First-principles data

NbWTe2S2, 2D sheet; GGA-PBE (remark: doubtful: it includes the strain energy of another functional's geometry); enthalpy of mixing from the two-dimensional end members NbWS4 and NbWTe4 of the same structure type -4.352 meV atom⁻¹